{"formula": "K2NiF4-type Ca₂O₄Si", "case": "(100) facet, 3.6 Å film", "xc": "PBEsol", "electron affinity [eV]": 1.45}
{"formula": "GeSc2Te4", "sg": "I-4m2", "case": "(100) surface, 5.9 Å film", "xc": "r2SCAN", "electron affinity [eV]": 4.13}
{"formula": "Ag₂NaSe₂Tl", "sg": "P3̄m1, #164", "case": "(112̄0) facet, 11.1 Å film", "xc": "SCAN", "electron affinity [eV]": 3.99}
{"formula": "CdS", "sg": "R3m", "case": "(11-20) surface, 10.3 Å film", "xc": "r2SCAN+D3(BJ)-ATM", "electron affinity [eV]": 4.17, "measured": "CdS (P63mc): electron affinity = 4.5 eV (n-type)"}
{"formula": "Ba₂FN₂", "sg": "C2/c, #15", "case": "(010) facet, 8.2 Å film", "xc": "HSE06", "remark": "doubtful: this k-mesh is coarse for a metal", "electron affinity [eV]": 1.01}
{"formula": "CoH₃Sc", "sg": "Cmcm, #63", "case": "(100) facet, 3.4 Å film", "xc": "LDA", "electron affinity [eV]": 2.73}
{"formula": "Ca₂Na₃O₆Ta", "sg": "Fddd, #70", "case": "(001) facet, 4.9 Å film", "xc": "HSEsol", "electron affinity [eV]": 0.96}
{"formula": "NaTaOCl4", "case": "sheet", "xc": "HSEsol", "electron affinity [eV]": 4.77}
{"formula": "Au₂ORb₄", "sg": "C2/m, #12", "case": "(010) facet, 6.5 Å film", "xc": "r2SCAN", "electron affinity [eV]": 1.55}
{"formula": "F₆GaIn", "sg": "R3̄, #148", "case": "(112̄0) facet, 5.2 Å film", "xc": "r2SCAN+D3(BJ)-ATM", "electron affinity [eV]": 5.54}
{"formula": "GaInN₃Y", "case": "(100) slab, about 11 Å thick (on the ordered crystal's own axes), with P for the outermost N", "xc": "HISS", "remark": "doubtful: this k-mesh is coarse for a metal", "electron affinity [eV]": 5.32}
{"formula": "Al2Se3", "case": "(110) film, about 7 Å thick", "xc": "r2SCAN", "electron affinity [eV]": 3.59}
{"formula": "Ag₂F₄Pd", "case": "(010) slab, about 9 Å thick (on the ordered crystal's own axes), with Br for the outermost F", "xc": "BLYP", "electron affinity [eV]": 4.33}
{"formula": "MgHgSe2", "sg": "I-42d", "case": "(110) surface, 8.5 Å film", "xc": "HSE06", "electron affinity [eV]": 4.04}
{"formula": "N₃TaZr", "sg": "Pnma, #62", "case": "(100) facet, 8.6 Å film", "xc": "HSE06", "electron affinity [eV]": 4.50}
{"formula": "Cd₂S₃Zn", "sg": "Pmn2₁, #31", "case": "(010) facet, 12.1 Å film", "xc": "r2SCAN", "electron affinity [eV]": 4.07}
{"formula": "Br₄CaK₂", "case": "(100) slab, about 12 Å thick (on the ordered crystal's own axes)", "xc": "LDA", "electron affinity [eV]": 2.19}
{"formula": "Bi₂O₇Ti₂", "sg": "C2/m, #12", "case": "(110) facet, 16.7 Å film", "xc": "PBEsol", "electron affinity [eV]": 3.65}
{"formula": "LaGaSe2", "sg": "Pmc21", "case": "(110) surface, 10.2 Å film", "xc": "r2SCAN", "electron affinity [eV]": 3.43}
{"formula": "HfSr₂Te₄", "sg": "Pbam, #55", "case": "(100) facet, 8.2 Å film", "xc": "LAK", "electron affinity [eV]": 3.51}
{"formula": "CdKO₂Rb", "sg": "I4mm, #107", "case": "(110) facet, 11.3 Å film", "xc": "HSE06", "electron affinity [eV]": 1.78}
{"formula": "CuLa₃O₆", "case": "(110) slab, about 10 Å thick (on the ordered crystal's own axes), with S for the outermost O", "xc": "r2SCAN", "electron affinity [eV]": 5.27}
{"formula": "CsAgCl2", "case": "(001) film, about 11 Å thick, with Au for the outermost Ag", "xc": "optB88-vdW", "electron affinity [eV]": 3.86}
{"formula": "PtS₈Sn₃", "sg": "P2/m, #10", "case": "isolated sheet, 1 layer", "xc": "MS-PBEl", "electron affinity [eV]": 4.51}